Relaxed structures from a DFT study of these cases:
- MoO2Cl2 adsorbed on a full inhibitor layer of benzoic acid (bound by PhCOOH → C7H5O2* + ½ H2; 2.0 per nm²) on bare Mo(110)
- the reaction [C7H5O2]* + MoO2Cl2 → Cl* + [C7H5O2]MoO2Cl* at a full inhibitor layer of benzoic acid (bound by PhCOOH → C7H5O2* + ½ H2; 2.0 per nm²) on bare Mo(110)
- MoO2Cl2 adsorbed on a full inhibitor layer of benzoic acid (bound by PhCOOH → C7H5O2* + ½ H2; 2.0 per nm²), less one molecule per cell, on bare Mo(110)
- the reaction MoO2Cl2 → MoO2Cl* + Cl* at a full inhibitor layer of benzoic acid (bound by PhCOOH → C7H5O2* + ½ H2; 2.0 per nm²), less one molecule per cell, on bare Mo(110)

They can include metastable forms and reference structures, such as a clean host or a free molecule. Learned potentials proposed many of the starting structures, and made any amorphous part.

A slab (C21H15Mo88O6), relaxed in r2SCAN+rVV10 with the first 44 atoms held:
130
Lattice="12.9631 0 0 -6.1003 11.8623 0 0 0 22.5" pbc="T T F"
Mo 6.482 0 6
Mo 9.15 0.539 6
Mo 11.819 1.078 6
Mo 1.525 1.618 6
Mo 4.194 2.157 6
Mo 6.863 2.696 6
Mo 9.532 3.235 6
Mo -0.762 3.774 6
Mo 1.906 4.314 6
Mo 4.575 4.853 6
Mo 7.244 5.392 6
Mo -3.05 5.931 6
Mo -0.381 6.47 6
Mo 2.288 7.01 6
Mo 4.957 7.549 6
Mo 7.625 8.088 6
Mo -2.669 8.627 6
Mo 0 9.166 6
Mo 2.669 9.706 6
Mo 5.338 10.245 6
Mo -4.957 10.784 6
Mo -2.288 11.323 6
Mo 0 0 8.223
Mo 2.669 0.539 8.223
Mo 5.338 1.078 8.223
Mo 8.007 1.618 8.223
Mo 10.676 2.157 8.223
Mo 0.381 2.696 8.223
Mo 3.05 3.235 8.223
Mo 5.719 3.774 8.223
Mo 8.388 4.314 8.223
Mo -1.906 4.853 8.223
Mo 0.763 5.392 8.223
Mo 3.431 5.931 8.223
Mo 6.1 6.47 8.223
Mo 8.769 7.01 8.223
Mo -1.525 7.549 8.223
Mo 1.144 8.088 8.223
Mo 3.813 8.627 8.223
Mo 6.482 9.166 8.223
Mo -3.813 9.706 8.223
Mo -1.144 10.245 8.223
Mo 1.525 10.784 8.223
Mo 4.194 11.323 8.223
Mo 1.524 1.59 10.432
Mo 4.194 2.16 10.433
Mo -0.763 3.752 10.438
Mo 4.567 4.871 10.416
Mo -0.364 6.457 10.439
Mo 2.29 7.016 10.421
Mo 7.606 8.059 10.441
Mo -0.004 9.176 10.418
Mo -2.296 11.331 10.443
Mo 6.486 0.01 10.472
Mo 9.156 0.556 10.465
Mo 11.81 1.065 10.45
Mo 6.883 2.699 10.454
Mo 9.547 3.245 10.49
Mo 1.908 4.32 10.463
Mo 7.262 5.403 10.457
Mo -3.035 5.936 10.463
Mo 4.945 7.562 10.477
Mo -2.696 8.634 10.452
Mo 2.68 9.711 10.482
Mo 5.339 10.251 10.499
Mo -4.973 10.752 10.46
Mo 5.665 3.804 12.549
Mo 0.729 5.39 12.541
Mo -3.817 9.662 12.549
Mo 2.725 0.555 12.551
Mo 5.294 1.109 12.593
Mo 0.422 2.696 12.636
Mo 2.979 3.206 12.577
Mo 8.442 4.282 12.601
Mo -1.529 7.542 12.588
Mo 3.722 8.617 12.626
Mo 1.489 10.87 12.581
Mo 0.1 0.008 12.665
Mo 7.9 1.64 12.657
Mo 10.737 2.132 12.683
Mo -1.918 4.857 12.707
Mo 3.474 5.949 12.679
Mo 6.129 6.464 12.724
Mo 8.772 6.947 12.745
Mo 1.14 8.108 12.652
Mo 6.526 9.141 12.68
Mo -1.131 10.247 12.684
Mo 4.18 11.337 12.716
O 8.131 3.097 14.385
O 3.896 9.865 14.445
C 3.88 4.232 14.542
C -2.465 6.507 14.642
C 5.179 10.182 14.634
C 5.224 3.696 14.724
O -2.061 5.242 14.707
O 9.205 6.802 14.731
C -0.053 7.271 14.678
C -1.898 8.966 14.716
O 6.092 9.271 14.729
C 0.464 9.694 14.659
C 10.537 0.729 14.794
C 0.341 1.482 14.826
C -0.692 2.483 14.814
H 3.066 3.518 14.784
C 6.315 4.629 14.758
C -1.484 7.567 14.754
C 0.919 8.321 14.829
C 5.49 11.586 14.767
C 0.02 0.087 14.887
C 10.889 2.113 14.921
C 3.591 5.616 14.87
C 6.057 6.055 14.925
C 4.697 6.513 14.94
C -0.936 10.015 14.873
H 0.228 6.262 14.992
H -2.928 9.159 15.025
H 1.178 10.468 14.97
H -0.445 3.486 15.142
H 9.562 0.432 15.167
H 1.329 1.773 15.165
H 5.345 2.722 15.189
C 7.597 4.005 15.238
H 2.651 5.88 15.34
H 4.526 7.52 15.299
H 10.189 2.808 15.366
H 6.824 6.664 15.392
H 1.85 8.132 15.351
H -1.216 10.935 15.369
H -5.406 11.247 15.359
O 8.106 4.264 16.298

A slab (C21Cl2H15Mo89O8), relaxed in r2SCAN+rVV10 with the first 44 atoms held:
135
Lattice="12.9631 0 0 -6.1003 11.8623 0 0 0 25" pbc="T T F"
Mo 6.482 0 6
Mo 9.15 0.539 6
Mo 11.819 1.078 6
Mo 1.525 1.618 6
Mo 4.194 2.157 6
Mo 6.863 2.696 6
Mo 9.532 3.235 6
Mo -0.762 3.774 6
Mo 1.906 4.314 6
Mo 4.575 4.853 6
Mo 7.244 5.392 6
Mo -3.05 5.931 6
Mo -0.381 6.47 6
Mo 2.288 7.01 6
Mo 4.957 7.549 6
Mo 7.625 8.088 6
Mo -2.669 8.627 6
Mo 0 9.166 6
Mo 2.669 9.706 6
Mo 5.338 10.245 6
Mo -4.957 10.784 6
Mo -2.288 11.323 6
Mo 0 0 8.223
Mo 2.669 0.539 8.223
Mo 5.338 1.078 8.223
Mo 8.007 1.618 8.223
Mo 10.676 2.157 8.223
Mo 0.381 2.696 8.223
Mo 3.05 3.235 8.223
Mo 5.719 3.774 8.223
Mo 8.388 4.314 8.223
Mo -1.906 4.853 8.223
Mo 0.763 5.392 8.223
Mo 3.431 5.931 8.223
Mo 6.1 6.47 8.223
Mo 8.769 7.01 8.223
Mo -1.525 7.549 8.223
Mo 1.144 8.088 8.223
Mo 3.813 8.627 8.223
Mo 6.482 9.166 8.223
Mo -3.813 9.706 8.223
Mo -1.144 10.245 8.223
Mo 1.525 10.784 8.223
Mo 4.194 11.323 8.223
Mo 11.805 1.064 10.439
Mo 1.516 1.61 10.443
Mo 4.189 2.177 10.433
Mo 9.549 3.247 10.445
Mo -0.763 3.752 10.441
Mo 4.584 4.855 10.442
Mo -3.027 5.956 10.435
Mo -0.358 6.45 10.437
Mo 2.293 7.003 10.422
Mo -0.025 9.17 10.432
Mo 0.386 11.847 10.45
Mo 9.14 0.543 10.453
Mo 6.876 2.679 10.471
Mo 1.914 4.307 10.466
Mo 7.265 5.394 10.463
Mo 4.951 7.549 10.48
Mo 7.603 8.07 10.455
Mo -2.706 8.631 10.45
Mo 2.675 9.686 10.452
Mo 5.332 10.249 10.488
Mo -4.971 10.766 10.489
Mo -2.298 11.343 10.476
Mo 8.46 4.356 12.501
Mo 0.717 5.378 12.549
Mo 2.704 0.554 12.63
Mo 5.28 1.068 12.617
Mo 7.989 1.646 12.642
Mo 0.392 2.713 12.637
Mo 3.02 3.217 12.591
Mo -1.534 7.506 12.592
Mo 3.729 8.61 12.598
Mo -3.91 9.677 12.617
Mo 1.461 10.816 12.612
Mo 0.003 0.061 12.661
Mo 10.665 2.143 12.658
Mo 5.702 3.8 12.701
Mo -1.957 4.831 12.681
Mo 3.437 5.927 12.67
Mo 6.128 6.473 12.75
Mo 1.15 8.109 12.654
Mo 6.474 9.193 12.719
Mo -1.193 10.156 12.673
Mo 4.141 11.315 12.685
Mo 8.788 6.996 12.776
O 6.862 0.468 13.879
O 7.548 3.273 14.086
O 3.764 9.874 14.422
C -2.417 6.409 14.646
C 0.063 7.034 14.587
C 5.03 10.229 14.637
C 3.716 4.41 14.661
O -2.099 5.127 14.687
O 9.28 6.806 14.748
C -1.348 7.378 14.743
C -1.714 8.766 14.701
O 5.973 9.349 14.747
C 0.679 9.435 14.659
C 10.322 0.765 14.765
C 0.138 1.534 14.809
C -0.905 2.53 14.779
C 5.08 3.961 14.804
C 6.136 4.95 14.808
C 1.058 8.057 14.83
Cl -3.482 11.129 14.765
C 5.286 11.641 14.762
C 12.762 0.152 14.892
C 10.676 2.152 14.886
C 3.419 5.793 14.893
H 0.326 6 14.862
C 4.483 6.743 14.896
C -0.732 9.828 14.857
H 2.943 3.685 14.95
C 5.873 6.355 14.958
H 1.408 10.15 15.045
Mo 4.966 0.355 15.054
H 9.339 0.472 15.126
H -0.668 3.531 15.115
C 7.42 4.262 15.087
H -2.709 8.94 15.076
H 1.12 1.819 15.177
H 4.252 7.753 15.205
H 9.974 2.853 15.325
H 2.455 6.063 15.295
H 1.986 7.832 15.333
H 5.256 3.055 15.362
H 6.597 7.006 15.433
H -5.667 11.32 15.417
O 3.892 1.49 15.709
H -0.877 10.35 15.845
O 8.204 4.38 15.975
Cl 6.63 0.535 16.743

A slab (C21Cl2H15Mo89O8), relaxed in r2SCAN+rVV10 with the first 44 atoms held:
135
Lattice="12.9631 0 0 -6.1003 11.8623 0 0 0 25" pbc="T T F"
Mo 6.482 0 6
Mo 9.15 0.539 6
Mo 11.819 1.078 6
Mo 1.525 1.618 6
Mo 4.194 2.157 6
Mo 6.863 2.696 6
Mo 9.532 3.235 6
Mo -0.762 3.774 6
Mo 1.906 4.314 6
Mo 4.575 4.853 6
Mo 7.244 5.392 6
Mo -3.05 5.931 6
Mo -0.381 6.47 6
Mo 2.288 7.01 6
Mo 4.957 7.549 6
Mo 7.625 8.088 6
Mo -2.669 8.627 6
Mo 0 9.166 6
Mo 2.669 9.706 6
Mo 5.338 10.245 6
Mo -4.957 10.784 6
Mo -2.288 11.323 6
Mo 0 0 8.223
Mo 2.669 0.539 8.223
Mo 5.338 1.078 8.223
Mo 8.007 1.618 8.223
Mo 10.676 2.157 8.223
Mo 0.381 2.696 8.223
Mo 3.05 3.235 8.223
Mo 5.719 3.774 8.223
Mo 8.388 4.314 8.223
Mo -1.906 4.853 8.223
Mo 0.763 5.392 8.223
Mo 3.431 5.931 8.223
Mo 6.1 6.47 8.223
Mo 8.769 7.01 8.223
Mo -1.525 7.549 8.223
Mo 1.144 8.088 8.223
Mo 3.813 8.627 8.223
Mo 6.482 9.166 8.223
Mo -3.813 9.706 8.223
Mo -1.144 10.245 8.223
Mo 1.525 10.784 8.223
Mo 4.194 11.323 8.223
Mo 11.803 1.056 10.445
Mo 1.51 1.621 10.427
Mo -0.769 3.749 10.439
Mo 4.563 4.892 10.418
Mo -3.028 5.94 10.448
Mo -0.357 6.446 10.44
Mo 2.279 7.012 10.417
Mo 4.946 7.581 10.446
Mo 7.605 8.067 10.434
Mo -0.014 9.162 10.409
Mo 9.151 0.553 10.452
Mo 4.203 2.194 10.471
Mo 6.876 2.681 10.478
Mo 9.536 3.233 10.481
Mo 1.909 4.314 10.465
Mo 7.267 5.403 10.459
Mo -2.68 8.62 10.456
Mo 2.664 9.711 10.479
Mo 5.336 10.256 10.502
Mo -4.979 10.748 10.461
Mo -2.27 11.322 10.457
Mo 0.374 11.857 10.481
Mo 2.703 0.527 12.474
Mo 1.487 10.805 12.538
Mo 0.398 2.683 12.617
Mo 5.706 3.89 12.576
Mo 8.471 4.324 12.586
Mo 0.758 5.358 12.555
Mo 3.461 5.95 12.599
Mo -1.528 7.513 12.607
Mo 1.124 8.091 12.649
Mo 3.719 8.593 12.629
Mo -3.874 9.592 12.588
Mo 5.35 1.071 12.74
Mo 7.914 1.659 12.698
Mo 10.711 2.105 12.663
Mo 3.104 3.213 12.701
Mo -1.928 4.821 12.661
Mo 6.151 6.53 12.691
Mo 6.422 9.155 12.699
Mo 4.149 11.325 12.704
Mo 0.048 0.038 12.777
Mo 8.799 6.983 12.75
Mo -1.164 10.249 12.829
O -4.287 11.173 13.835
O 3.646 1.538 13.956
O 8.103 3.129 14.367
O 3.726 9.893 14.433
O 6.52 1.6 14.468
C 6.773 2.909 14.495
C -2.401 6.345 14.628
C 0.07 7.067 14.591
C 0.54 9.525 14.603
C 4.467 4.042 14.703
O -2.069 5.069 14.678
O 9.285 6.708 14.733
O 5.932 9.377 14.728
C 4.985 10.255 14.669
Mo -2.479 11.551 14.745
C 10.308 0.819 14.777
C -0.866 2.543 14.776
C 5.918 4.017 14.801
C 3.751 5.311 14.824
C 6.602 5.289 14.83
C 4.481 6.541 14.802
C -1.359 7.336 14.759
C 1.012 8.153 14.806
C -1.79 8.692 14.803
C 5.246 11.663 14.829
C 0.148 1.522 14.854
C 10.715 2.189 14.894
H 0.398 6.062 14.895
C 5.92 6.514 14.932
C 12.713 0.166 15.004
C -0.88 9.802 14.992
H 1.243 10.288 14.959
H 9.311 0.568 15.125
H 3.962 3.172 15.114
H -0.613 3.546 15.088
H 7.648 5.288 15.104
H 1.136 1.795 15.218
H 3.992 7.437 15.167
H -2.805 8.807 15.155
H 10.028 2.917 15.293
H 2.786 5.291 15.317
H 6.432 7.367 15.354
H 1.916 7.98 15.377
H -5.697 11.314 15.484
H -0.96 10.359 15.936
Cl 4.719 0.813 16.537
Cl -3.663 10.464 16.552

A slab (C21Cl2H15Mo89O8), relaxed in r2SCAN+rVV10 with the first 44 atoms held:
135
Lattice="12.9631 0 0 -6.1003 11.8623 0 0 0 25" pbc="T T F"
Mo 6.482 0 6
Mo 9.15 0.539 6
Mo 11.819 1.078 6
Mo 1.525 1.618 6
Mo 4.194 2.157 6
Mo 6.863 2.696 6
Mo 9.532 3.235 6
Mo -0.762 3.774 6
Mo 1.906 4.314 6
Mo 4.575 4.853 6
Mo 7.244 5.392 6
Mo -3.05 5.931 6
Mo -0.381 6.47 6
Mo 2.288 7.01 6
Mo 4.957 7.549 6
Mo 7.625 8.088 6
Mo -2.669 8.627 6
Mo 0 9.166 6
Mo 2.669 9.706 6
Mo 5.338 10.245 6
Mo -4.957 10.784 6
Mo -2.288 11.323 6
Mo 0 0 8.223
Mo 2.669 0.539 8.223
Mo 5.338 1.078 8.223
Mo 8.007 1.618 8.223
Mo 10.676 2.157 8.223
Mo 0.381 2.696 8.223
Mo 3.05 3.235 8.223
Mo 5.719 3.774 8.223
Mo 8.388 4.314 8.223
Mo -1.906 4.853 8.223
Mo 0.763 5.392 8.223
Mo 3.431 5.931 8.223
Mo 6.1 6.47 8.223
Mo 8.769 7.01 8.223
Mo -1.525 7.549 8.223
Mo 1.144 8.088 8.223
Mo 3.813 8.627 8.223
Mo 6.482 9.166 8.223
Mo -3.813 9.706 8.223
Mo -1.144 10.245 8.223
Mo 1.525 10.784 8.223
Mo 4.194 11.323 8.223
Mo 9.163 0.54 10.423
Mo 11.816 1.071 10.445
Mo 1.522 1.611 10.444
Mo 6.876 2.68 10.441
Mo -0.775 3.754 10.442
Mo 4.566 4.888 10.407
Mo -0.364 6.445 10.441
Mo 2.286 7.013 10.412
Mo 7.614 8.077 10.436
Mo -2.694 8.631 10.445
Mo -0.01 9.164 10.404
Mo 4.192 2.15 10.481
Mo 9.534 3.248 10.482
Mo 1.903 4.306 10.465
Mo 7.257 5.395 10.483
Mo -3.048 5.928 10.471
Mo 4.952 7.573 10.458
Mo 2.676 9.705 10.471
Mo 5.353 10.258 10.496
Mo -4.946 10.785 10.48
Mo -2.283 11.338 10.456
Mo 0.377 11.857 10.46
Mo -3.817 9.671 12.544
Mo 7.964 1.598 12.577
Mo 3.011 3.202 12.584
Mo 5.666 3.836 12.59
Mo 8.412 4.267 12.631
Mo 0.731 5.374 12.55
Mo 3.463 5.949 12.624
Mo -1.529 7.524 12.586
Mo 1.143 8.079 12.64
Mo 3.734 8.592 12.624
Mo -1.102 10.2 12.639
Mo 1.508 10.82 12.552
Mo 0.082 0.06 12.671
Mo 2.736 0.557 12.722
Mo 5.35 1.079 12.673
Mo 10.683 2.143 12.671
Mo 0.378 2.717 12.654
Mo -1.948 4.854 12.712
Mo 6.144 6.537 12.678
Mo 8.781 6.989 12.732
Mo 6.509 9.193 12.69
Mo 4.153 11.331 12.697
C 6.38 2.681 14.408
O 7.749 2.693 14.385
O 3.848 9.863 14.416
C 4.274 4.086 14.605
C -2.489 6.526 14.639
C 0.566 9.594 14.622
C 5.12 10.219 14.625
O -2.13 5.248 14.717
O 9.188 6.854 14.731
C -0.05 7.202 14.656
C -1.47 7.551 14.75
C -1.828 8.964 14.71
O 6.056 9.332 14.726
C 10.387 0.72 14.771
C 0.139 1.598 14.82
C -0.934 2.554 14.796
C 5.714 3.932 14.771
C 6.528 5.107 14.777
C 3.682 5.408 14.821
C 4.535 6.554 14.838
C 0.963 8.212 14.818
C -0.821 9.971 14.82
C 5.38 11.628 14.769
C 12.851 0.189 14.888
O 5.832 1.489 14.942
C 10.667 2.12 14.896
H 3.657 3.224 14.9
C 5.97 6.41 14.896
H 1.307 10.338 14.941
H 7.574 4.993 15.044
H 0.196 6.18 14.96
H -2.839 9.213 15.039
Cl 3.011 0.429 15.093
H 9.42 0.381 15.127
H -0.728 3.561 15.133
H 1.106 1.931 15.174
H 4.133 7.489 15.21
H 9.928 2.778 15.332
H 2.715 5.465 15.308
H 6.566 7.199 15.334
H 1.881 7.983 15.344
H -1.089 10.901 15.306
H -5.503 11.395 15.371
O 1.635 11.861 16.604
Mo 6.392 1.025 16.747
O 6.884 2.479 17.436
Cl 4.841 0.066 18.084

A slab (C21Cl2H15Mo89O8), relaxed in r2SCAN+rVV10 with the first 44 atoms held:
135
Lattice="12.9631 0 0 -6.1003 11.8623 0 0 0 25" pbc="T T F"
Mo 6.482 0 6
Mo 9.15 0.539 6
Mo 11.819 1.078 6
Mo 1.525 1.618 6
Mo 4.194 2.157 6
Mo 6.863 2.696 6
Mo 9.532 3.235 6
Mo -0.762 3.774 6
Mo 1.906 4.314 6
Mo 4.575 4.853 6
Mo 7.244 5.392 6
Mo -3.05 5.931 6
Mo -0.381 6.47 6
Mo 2.288 7.01 6
Mo 4.957 7.549 6
Mo 7.625 8.088 6
Mo -2.669 8.627 6
Mo 0 9.166 6
Mo 2.669 9.706 6
Mo 5.338 10.245 6
Mo -4.957 10.784 6
Mo -2.288 11.323 6
Mo 0 0 8.223
Mo 2.669 0.539 8.223
Mo 5.338 1.078 8.223
Mo 8.007 1.618 8.223
Mo 10.676 2.157 8.223
Mo 0.381 2.696 8.223
Mo 3.05 3.235 8.223
Mo 5.719 3.774 8.223
Mo 8.388 4.314 8.223
Mo -1.906 4.853 8.223
Mo 0.763 5.392 8.223
Mo 3.431 5.931 8.223
Mo 6.1 6.47 8.223
Mo 8.769 7.01 8.223
Mo -1.525 7.549 8.223
Mo 1.144 8.088 8.223
Mo 3.813 8.627 8.223
Mo 6.482 9.166 8.223
Mo -3.813 9.706 8.223
Mo -1.144 10.245 8.223
Mo 1.525 10.784 8.223
Mo 4.194 11.323 8.223
Mo 9.158 0.549 10.434
Mo 1.516 1.61 10.446
Mo 6.87 2.677 10.443
Mo 4.57 4.877 10.422
Mo -0.36 6.446 10.442
Mo 2.291 7.01 10.411
Mo 7.614 8.082 10.435
Mo -2.695 8.636 10.446
Mo -0.007 9.169 10.403
Mo -2.286 11.338 10.449
Mo 6.489 0.005 10.463
Mo 11.805 1.07 10.453
Mo 4.185 2.154 10.465
Mo 9.531 3.235 10.473
Mo -0.775 3.751 10.451
Mo 1.904 4.311 10.473
Mo 7.264 5.399 10.458
Mo -3.032 5.938 10.454
Mo 4.953 7.567 10.457
Mo 2.68 9.704 10.47
Mo 5.349 10.254 10.494
Mo -4.957 10.784 10.484
Mo 8.417 4.378 12.542
Mo -3.821 9.676 12.55
Mo 1.503 10.818 12.545
Mo 3.016 3.19 12.58
Mo 5.714 3.802 12.599
Mo 0.746 5.371 12.559
Mo -1.522 7.526 12.58
Mo 1.157 8.07 12.637
Mo 3.737 8.581 12.615
Mo -1.101 10.198 12.637
Mo 0.047 0.063 12.678
Mo 2.723 0.551 12.686
Mo 5.303 1.06 12.657
Mo 7.934 1.642 12.69
Mo 10.625 2.147 12.69
Mo 0.375 2.706 12.659
Mo -1.939 4.86 12.713
Mo 3.499 5.933 12.659
Mo 6.155 6.517 12.668
Mo 8.799 7.019 12.739
Mo 6.503 9.187 12.69
Mo 4.148 11.324 12.705
O 3.829 9.831 14.424
C 6.307 2.422 14.535
C 4.326 4.032 14.557
C 6.642 4.885 14.644
C -2.465 6.524 14.639
C -0.02 7.185 14.65
C 0.602 9.574 14.64
C 5.095 10.196 14.639
O 7.596 2.155 14.674
O -2.117 5.244 14.717
O 9.213 6.864 14.731
C -1.439 7.539 14.746
C -1.792 8.95 14.717
O 6.04 9.316 14.728
C 10.348 0.703 14.784
C 0.106 1.579 14.822
C -0.967 2.538 14.806
H 3.625 3.217 14.813
C 5.754 3.763 14.753
C 3.808 5.376 14.831
C 0.996 8.192 14.822
C -0.783 9.95 14.82
C 5.341 11.609 14.782
C 12.81 0.173 14.897
O 5.448 1.375 14.86
C 10.634 2.106 14.911
H 7.69 4.704 14.906
C 6.16 6.24 14.851
C 4.738 6.457 14.883
H 1.341 10.324 14.949
H 0.226 6.162 14.954
Cl 2.895 0.227 15.137
H 9.377 0.377 15.138
H -0.757 3.542 15.149
H -2.799 9.2 15.053
H 1.071 1.915 15.18
H 6.811 6.962 15.327
H 4.406 7.409 15.28
H 1.923 7.95 15.325
H -1.017 10.874 15.318
H 9.899 2.759 15.361
H 2.874 5.463 15.377
H -5.555 11.375 15.387
Mo 4.699 1.378 16.745
O 5.99 2.283 17.339
Cl 2.905 2.572 17.527
O -1.303 11.76 17.534

A slab (C14Cl2H10Mo89O6), relaxed in r2SCAN+rVV10 with the first 44 atoms held:
121
Lattice="12.9631 0 0 -6.1003 11.8623 0 0 0 22.5" pbc="T T F"
Mo 6.482 0 6
Mo 9.15 0.539 6
Mo 11.819 1.078 6
Mo 1.525 1.618 6
Mo 4.194 2.157 6
Mo 6.863 2.696 6
Mo 9.532 3.235 6
Mo -0.762 3.774 6
Mo 1.906 4.314 6
Mo 4.575 4.853 6
Mo 7.244 5.392 6
Mo -3.05 5.931 6
Mo -0.381 6.47 6
Mo 2.288 7.01 6
Mo 4.957 7.549 6
Mo 7.625 8.088 6
Mo -2.669 8.627 6
Mo 0 9.166 6
Mo 2.669 9.706 6
Mo 5.338 10.245 6
Mo -4.957 10.784 6
Mo -2.288 11.323 6
Mo 0 0 8.223
Mo 2.669 0.539 8.223
Mo 5.338 1.078 8.223
Mo 8.007 1.618 8.223
Mo 10.676 2.157 8.223
Mo 0.381 2.696 8.223
Mo 3.05 3.235 8.223
Mo 5.719 3.774 8.223
Mo 8.388 4.314 8.223
Mo -1.906 4.853 8.223
Mo 0.763 5.392 8.223
Mo 3.431 5.931 8.223
Mo 6.1 6.47 8.223
Mo 8.769 7.01 8.223
Mo -1.525 7.549 8.223
Mo 1.144 8.088 8.223
Mo 3.813 8.627 8.223
Mo 6.482 9.166 8.223
Mo -3.813 9.706 8.223
Mo -1.144 10.245 8.223
Mo 1.525 10.784 8.223
Mo 4.194 11.323 8.223
Mo 6.499 0.023 10.435
Mo 11.809 1.064 10.448
Mo 4.194 2.171 10.44
Mo -0.786 3.751 10.439
Mo 4.554 4.879 10.407
Mo -0.354 6.456 10.429
Mo 2.293 7.018 10.447
Mo 0.021 9.13 10.422
Mo -2.335 11.359 10.392
Mo 9.157 0.541 10.469
Mo 1.518 1.631 10.455
Mo 6.866 2.692 10.484
Mo 9.506 3.222 10.477
Mo 1.893 4.318 10.469
Mo 7.239 5.389 10.46
Mo -3.047 5.926 10.461
Mo 4.955 7.569 10.485
Mo 7.657 8.09 10.471
Mo -2.675 8.628 10.457
Mo 2.682 9.712 10.479
Mo 5.358 10.246 10.489
Mo -4.97 10.782 10.463
Mo -1.11 10.319 12.439
Mo 0.699 5.379 12.516
Mo 0.07 0.014 12.648
Mo 2.784 0.525 12.565
Mo 5.324 1.064 12.633
Mo 0.401 2.683 12.646
Mo 3.036 3.247 12.648
Mo 5.653 3.831 12.581
Mo -1.925 4.799 12.56
Mo 6.148 6.497 12.617
Mo 8.774 6.941 12.65
Mo 3.698 8.604 12.609
Mo 1.514 10.84 12.627
Mo 7.936 1.644 12.691
Mo 10.673 2.106 12.696
Mo 8.463 4.349 12.653
Mo 3.415 5.964 12.682
Mo -1.532 7.394 12.667
Mo 1.107 8.119 12.686
Mo 6.544 9.155 12.69
Mo 4.183 11.312 12.706
Mo -3.786 9.675 12.75
O -3.032 8.105 14
O -0.116 7.581 14.222
O 7.971 3.146 14.438
O 3.899 9.823 14.424
O 6.424 1.519 14.469
C 6.666 2.834 14.518
Mo -1.265 9.241 14.454
C 5.167 10.164 14.63
C 4.255 3.434 14.722
C 5.985 5.222 14.685
O 6.096 9.267 14.733
C 10.464 0.685 14.789
C 0.254 1.515 14.822
C -0.808 2.49 14.806
C 5.659 3.809 14.782
C 3.233 4.449 14.836
C 4.939 6.218 14.786
C 5.444 11.575 14.769
C -0.041 0.113 14.875
C 10.781 2.082 14.916
C 3.569 5.837 14.941
H 6.98 5.503 15.013
Cl -3.074 10.954 15.003
H 9.493 0.361 15.15
H 4.019 2.427 15.055
H -0.577 3.498 15.136
H 5.221 7.213 15.114
Cl 0.891 10.295 15.106
H 1.229 1.82 15.186
H 2.262 4.15 15.212
H -5.453 11.288 15.343
H 10.055 2.745 15.369
H 2.871 6.525 15.399

A slab (C14Cl2H10Mo89O6), relaxed in r2SCAN+rVV10 with the first 44 atoms held:
121
Lattice="12.9631 0 0 -6.1003 11.8623 0 0 0 22.5" pbc="T T F"
Mo 6.482 0 6
Mo 9.15 0.539 6
Mo 11.819 1.078 6
Mo 1.525 1.618 6
Mo 4.194 2.157 6
Mo 6.863 2.696 6
Mo 9.532 3.235 6
Mo -0.762 3.774 6
Mo 1.906 4.314 6
Mo 4.575 4.853 6
Mo 7.244 5.392 6
Mo -3.05 5.931 6
Mo -0.381 6.47 6
Mo 2.288 7.01 6
Mo 4.957 7.549 6
Mo 7.625 8.088 6
Mo -2.669 8.627 6
Mo 0 9.166 6
Mo 2.669 9.706 6
Mo 5.338 10.245 6
Mo -4.957 10.784 6
Mo -2.288 11.323 6
Mo 0 0 8.223
Mo 2.669 0.539 8.223
Mo 5.338 1.078 8.223
Mo 8.007 1.618 8.223
Mo 10.676 2.157 8.223
Mo 0.381 2.696 8.223
Mo 3.05 3.235 8.223
Mo 5.719 3.774 8.223
Mo 8.388 4.314 8.223
Mo -1.906 4.853 8.223
Mo 0.763 5.392 8.223
Mo 3.431 5.931 8.223
Mo 6.1 6.47 8.223
Mo 8.769 7.01 8.223
Mo -1.525 7.549 8.223
Mo 1.144 8.088 8.223
Mo 3.813 8.627 8.223
Mo 6.482 9.166 8.223
Mo -3.813 9.706 8.223
Mo -1.144 10.245 8.223
Mo 1.525 10.784 8.223
Mo 4.194 11.323 8.223
Mo 11.802 1.07 10.437
Mo 1.542 1.609 10.438
Mo -0.748 3.75 10.441
Mo 4.557 4.869 10.412
Mo -0.34 6.431 10.417
Mo 7.606 8.083 10.432
Mo -2.746 8.668 10.386
Mo 0.012 9.182 10.402
Mo -2.288 11.339 10.448
Mo 6.49 0.016 10.468
Mo 9.163 0.555 10.468
Mo 4.213 2.166 10.45
Mo 6.881 2.693 10.488
Mo 9.537 3.248 10.515
Mo 1.924 4.315 10.455
Mo 7.268 5.401 10.498
Mo -3.051 5.936 10.459
Mo 2.276 7.005 10.453
Mo 4.945 7.548 10.473
Mo 2.675 9.698 10.474
Mo 5.339 10.248 10.489
Mo -4.987 10.786 10.457
Mo -1.502 7.689 12.39
Mo 1.466 10.762 12.513
Mo 2.744 0.563 12.559
Mo 0.411 2.665 12.586
Mo 3.022 3.242 12.624
Mo 5.696 3.803 12.59
Mo 0.699 5.422 12.642
Mo 6.125 6.482 12.627
Mo 3.68 8.598 12.609
Mo 6.505 9.105 12.638
Mo -3.781 9.685 12.571
Mo -1.13 10.304 12.6
Mo -6.019 11.859 12.648
Mo 5.299 1 12.672
Mo 7.961 1.657 12.689
Mo 10.716 2.081 12.7
Mo 8.478 4.289 12.699
Mo -1.875 4.826 12.687
Mo 3.426 5.939 12.718
Mo 1.119 8.133 12.745
Mo 4.198 11.284 12.713
Mo 8.787 7.005 12.762
O 9.586 5.529 14.035
O -0.557 5.216 14.294
O 3.877 9.812 14.435
O 6.446 1.455 14.468
C 6.71 2.77 14.52
O 8.019 3.056 14.484
Mo -1.709 6.814 14.469
C 5.162 10.106 14.622
C 4.307 3.392 14.717
C 6.041 5.171 14.693
O 6.07 9.189 14.701
C 10.546 0.652 14.81
C 0.369 1.37 14.79
C -0.658 2.381 14.769
C 5.709 3.759 14.782
C 3.282 4.403 14.833
C 4.994 6.168 14.797
C 5.493 11.506 14.761
C 10.918 2.034 14.92
C -6.07 11.847 14.868
H 4.071 2.382 15.033
H -0.385 3.393 15.049
H 7.038 5.446 15.025
C 3.622 5.789 14.957
Cl -3.724 8.35 14.958
H 1.361 1.657 15.123
H 5.278 7.161 15.131
H 9.575 0.359 15.195
H 2.307 4.104 15.201
Cl 0.381 7.956 15.224
H -5.393 11.128 15.31
H 10.234 2.736 15.38
H 2.925 6.469 15.431
